Computed values

LaYLu2O6 (space group Pm, No. 6) | revPBE | electron band mass 0.63 m0
WSeTe, nanosheet, in-plane εxx = εyy = +1% | r2SCAN+D3(BJ) | electron band mass 0.34 m0
ScHf2TaO8 (space group I-4) | DFT-PBE | electron band mass 1.75 m0
SnSi2O6 (space group C2, No. 5), at the lattice parameters of GeSi2O6 | DFT-PBEsol | electron band mass 0.52 m0
Sn3S5Se (space group P3m1, No. 156), under biaxial strain of -2.25% in the (0001) plane | PBE+D3(BJ) | electron band mass 0.36 m0
GeBi3SbTe7 (space group P3m1), at 1 GPa | rev-vdW-DF2 | electron band mass 0.11 m0
In3GaSe3S (space group P3m1, No. 156) | r2SCAN+D3(BJ) | electron band mass 0.13 m0
TiSiC2 (space group Pm) | DFT-PBE (remark: doubtful) | electron band mass 0.83 m0
GeSi3O8 (space group Cmmm), +1.6% biaxial strain in the (001) plane | DFT-PBEsol | electron band mass 0.41 m0
InGa3Se3S (space group P3m1) | vdW-DF-cx | electron band mass 0.11 m0
YInTe2Cl2, nanosheet, in-plane εxx = εyy = +4.8% | DFT-PBEsol | electron band mass 0.57 m0
Sc6InN7 (space group R-3m) | DFT-PBE (remark: doubtful: the gap is so narrow that the bands may be inverted) | electron band mass 0.32 m0
Cd3ZnSe4 (space group P3m1), +4.5% shear strain between [11-20] and [1-100] | DFT-PBE | electron band mass 0.06 m0
Ba4PbTi5O15 (space group P4/mmm, No. 123), -0.5% strain applied along the [110] axis | DFT-r2SCAN | electron band mass 0.66 m0
Cs2Li2SiO4 (space group P-1, No. 2), under biaxial strain of -1.2% in the (100) plane | DFT-PBE | electron band mass 0.46 m0
BAlN2 (space group P-4m2, No. 115), under biaxial strain of -1.5% in the (001) plane | DFT (LDA) (remark: doubtful) | electron band mass 0.49 m0
rock-salt SrTe (space group Fm-3m), +0.8% biaxial strain in the (001) plane | PBEsol+SOC (remark: doubtful) | electron band mass 0.34 m0
NaLaZr2O6 (space group Amm2, No. 38) | DFT-PBEsol (remark: doubtful) | electron band mass 0.78 m0
Ga5PAs4 (space group R3m, No. 160), (0001) biaxial strain, ε∥ = +1.5%, ε⊥ = 0 | DFT-r2SCAN | electron band mass 0.06 m0
GaInBN3 (space group P3m1) | DFT-r2SCAN | electron band mass 0.19 m0
BaSrZr2O6 (space group Pmm2, No. 25), -1.5% strain applied along the [001] axis | DFT (LDA) | electron band mass 0.50 m0
BiSbTe3, nanosheet, in-plane εxx = εyy = -0.5% | DFT-PBEsol | electron band mass 0.09 m0
sinoite (Si2N2O) | DFT-PBE | electron band mass 0.47 m0
Al4Sb3As (space group P-43m, No. 215) | AM05 | electron band mass 0.17 m0